Calculated properties

Q: What does DD-PBE0 on HSE06 geometries give for a defect pair of a substitutional phosphorus impurity at the nitrogen site and interstitial fluorine in gallium nitride (charge 0, spin 1/2, about Cs symmetry, nucleus: Ga with 4 N at 1.96 to 2.01 Å and 1 F at 2.08 Å, 3.75 Å from the atom with the most spin, mean of 2 alike) (remark: this charge is never the stable one; the isotropic part lacks core polarization)?
A: The isotropic ⁶⁹Ga hyperfine coupling a is -11.1 MHz and the axial ⁶⁹Ga hyperfine coupling b (A∥ = a + 2b) is 0.48 MHz.